Simulation summary

| formula | symmetry | case | method | remark | result |
|---|---|---|---|---|---|
| cleavage of the Si–H bond in the Si(OSiH3)(SiH3)2–H cluster model of native silicon oxide by HF2⁻ in aqueous solution | - | with 3 extra explicit water molecules and 1 M etchant, via an associative route | B3LYP-D4/C-PCM | this method missed its lab check; rough, as its top isn't a saddle | free energy rise between the two structures that determine the ωB97M-V barrier (25 °C) 86.6 kJ mol⁻¹ |
| gaseous GaH(OMe) | - | name: hydrido(methoxo)gallium | ωB97M-V without VV10//ωB97X-D3(BJ) | not checked against measurements | isotropic static electronic polarizability 8.01 Å^3 |
| monoclinic HfO2 | #14 | F–vacancy defect pair (F(O)–V(O)), first O site 4-coordinate by Hf, mean 2.20 Å, second O site 3-coordinate by Hf, mean 2.08 Å, spin-only moments 0 μB (charge +1) and 1 μB (charge 0) | HSE06 + one-dimensional multiphonon theory | near or past the s-wave limit, so it only shows fast capture; such values missed their lab check badly, and real capture can be far faster | direct multiphonon electron capture cross-section at 300 K, charge state +1 2.1e-13 cm²; direct multiphonon electron capture cross-section at 150 K, charge state +1 4.8e-13 cm²; direct multiphonon electron capture cross-section at 450 K, charge state +1 1.3e-13 cm²; Cn (300 K, direct multiphonon capture, defect charge q = +1 before capture) 2e-06 cm³/s; apparent activation energy for thermally activated electron capture, from σn(T) near 300 K, capture at charge +1 -0.03 eV |
| a-Al2O3 on a-Si3N4 | - | model's 54 O atoms bonded to three Al in the amorphous Al2O3 in a stack | PBEsol on HSE06 geometries | atoms' shifts narrowly missed their lab check; one small model of the interface | mean initial-state O 1s BE shift vs. the mean line inside the a-Al2O3 -0.13 eV; lower end of the range of initial-state O 1s binding energy shifts from the average line inside the amorphous Al2O3 -0.85 eV; maximum initial-state O 1s core-level shift relative to the mean line inside the amorphous Al2O3 0.76 eV |
| amorphous 1:3:6 indium-gallium-zinc oxide | - | O atom (bonded to 1 In, 1 Ga and 2 Zn at 1.90 to 2.47 Å), quenched sample no. 4, free of defects | LAK on r2SCAN geometries | such values missed their lab check; a learned potential made the glass | C_Q (e²qQ/h) of ¹⁷O 1.52 MHz |
| amorphous TiO2 with 4.1 OH per nm² | - | H2 adsorbed on a full inhibitor layer of aniline (bound by aniline + OH* → C6H6N* + H2O; 2.7 per nm²), 1.46 nm² cell, gas at 10 Pa | transition-state theory on optB88-vdW//r2SCAN+rVV10 | r2SCAN+rVV10 missed its lab check on layers' densities and losses; one patch of a glass that a learned potential made | log10(equilibrium coverage) of the molecularly adsorbed species at 250 °C, as a fraction of sites and with reactions neglected -7.1 |
| AlCl3 adsorbed on Ge(100)-(2×1), with one H on each dimer atom | - | coverage 0.78 per nm², intact | RPBE-D3//r2SCAN+rVV10 | not checked against measurements; counts from the monomer, though the vapour can be largely dimers | E_ads (negative for stable adsorption) -0.80 eV |
| the gas-phase ion-pair formation e⁻ + Hf(SiH3)(OMe)3 → Hf(OMe)3⁺ + SiH3⁻ + e⁻ | - | - | PBE0-D3(BJ)//ωB97X-D3(BJ) | not checked against measurements | thermochemical threshold at 0 K 7.50 eV |
| gas-phase ion-pair formation e⁻ + Sn(OH)(dmamp) → Sn(OH)⁻ + dmamp⁺ (rearranged) + e⁻ | - | dmamp: 1-dimethylamino-2-methyl-2-propoxo | B2GP-PLYP-D3(BJ)//ωB97X-D3(BJ) | not checked against measurements | thermochemical threshold at 0 K 8.15 eV |
| pseudomorphic Ag on bare c-TaN(100) | - | - | r2SCAN+rVV10 | this method missed its lab check on wetting; depends on the slab's thickness, as the crystal is unstable; a soft, vacancy-free slab, unlike the real crystal; the slab's layers can slide, which moves energies by 0.2 eV | energy per atom to add ML 1, referenced to strain-free bulk metal (negative if wetting) 0.52 eV; layer 2 addition energy per atom, relative to the equilibrium bulk metal -0.01 eV; excess surface energy of the monolayer-covered substrate over the bare substrate, bulk-metal reference 0.87 J m-2; Eb(1 ML) = (E_slab + N E_atom − EML/slab)/N 2.65 eV |
| the reactant complex of the gas-phase abstraction Ir(MeCp)(cod) + CH3 → Ir(cyclo[C(CH2)CHCHCHCH])(cod) + CH4 | - | doublet; cod: 1,5-cyclooctadiene | ωB97X-D3(BJ) | - | entropy minus the summed entropies of the isolated reactants, all at 1 bar and 298 K -109.1 J/(mol K); Hirshfeld partial charge summed over the first reactant's atoms 0.00 e; summed atomic spin populations Σρ_spin of the reactant 1 fragment 0.03 |
| H-passivated Si(001)-2×1 | - | reaction SnCl2(g) + H* → SnHCl2* (insertion in a surface bond) at a surface Si atom, calculated in a cell of 2.36 square nanometers | RPBE//r2SCAN+rVV10 | not checked against measurements | reactant adsorption energy (negative if bound) 0.32 eV; E(product) − E(separated reactants) 0.32 eV |
| substitutional O impurity at a lattice site 4.6 Å beneath the (10-10) surface of Ru | - | O shifts off the site during geometry optimization | rev-vdW-DF2 | this method missed its lab check on pure metals | O-for-Ru substitutional energy with μ(O) = E(H2O, gas) − E(H2, gas) and μ(Ru) = E(solid Ru) per atom 3.71 eV |
| Cl_O in amorphous Ga-Zn oxide (Ga:Zn = 1:5) | - | mean over sites, Fermi level at the conduction band minimum, against ½Cl2 and ½O2 | HISS | a learned potential made the glass; not checked against measurements; some of its traps are shallow in r2SCAN, and may ionise in a larger cell | formation energy of the defect in the -1 charge state 2.33 eV |
| gaseous BMe(OH) | - | name: hydroxo(methyl)boron | CCSD(T)//ωB97X-D3(BJ) | not checked against measurements | first vertical ionization energy 7.70 eV; adiabatic IE 6.22 eV; adiabatic electron affinity 0.24 eV; vertical detachment energy (VDE) of the anion 0.46 eV |
| SiHCH3(ads) → SiCH3(ads) + H(ads) on the W(110) surface | - | - | r2SCAN+rVV10//rev-vdW-DF2 | not checked against measurements | reaction energy relative to isolated adsorbed species, without coadsorbate interactions -0.51 eV |